Calculated properties

Q: What does TASK on r2SCAN geometries give for Sr-doped InGaZnO₄ (R3m, 6.25% of Zn sites, 7.7×10²⁰ cm⁻³) (Ga and Zn on separate crystal planes, periodically arranged neutral dopants, cell fixed to the undoped r2SCAN one, site point group m, spin-orbit interaction omitted) (remark: not checked against measurements)?
A: The theoretical host bandgap before doping is 2.672 eV and the theoretical HOMO–LUMO gap of the doped supercell over the sampled k-points is 2.754 eV.

Q: What does HSE06 on r2SCAN geometries give for heavily rhenium-doped ZnO (P63mc, 2.78% of the zinc replaced, 1.2×10²¹ dopant atoms/cm³) (neutral-dopant supercell, cell held at the pristine r2SCAN lattice, point symmetry 1 at the site, spin-orbit coupling omitted) (remark: not checked against measurements)?
A: The theoretical host bandgap before doping is 2.514 eV.

Q: What does r2SCAN give for indium-doped diamond (Fd-3m, 1.56% of C sites substituted, 2.8×10²¹ cm⁻³) (periodically repeated neutral dopants, lattice constants fixed at the undoped r2SCAN values, no SOC) (remark: not checked against measurements)?
A: The theoretical host bandgap before doping is 4.331 eV.

Q: What does r2SCAN give for heavily vanadium-doped ZnO (P63mc, 2.78% of the zinc replaced, 1.2×10²¹ dopant atoms/cm³) (periodically repeated neutral dopants, lattice constants fixed at the undoped r2SCAN values, no SOC) (remark: not checked against measurements)?
A: The theoretical host bandgap before doping is 1.232 eV.

Task: estimate the TASK on r2SCAN geometries result for rhombohedral InGaZnO₄ (R3m) with B substituting for 25% of the Zn (3.1×10²¹ dopants per cm³) (Ga and Zn on separate crystal planes, periodically arranged neutral dopants, cell fixed to the undoped r2SCAN one, site point group m, spin-orbit interaction omitted) (remark: not checked against measurements).
Answer: theoretical host bandgap before doping 2.669 eV

Task: estimate the HSE06 on r2SCAN geometries result for cubic SrTiO₃ (Pm-3m) containing 2.1×10²¹ cm⁻³ substitutional F on O sites (4.17% site fraction) (periodically repeated neutral dopants, lattice constants fixed at the undoped r2SCAN values, no SOC) (remark: not checked against measurements).
Answer: theoretical host bandgap before doping 3.307 eV